ordered Mg0.5Zn0.5CN2 (I2_12_12_1) | r2SCAN (remark: doubtful) | hole mass (harmonic mean over directions) 2.082 m_e
ordered Al1.5In0.5Ge2O7 (R-3m) | TM (remark: doubtful) | hole mass (harmonic mean over directions) 1.048 m_e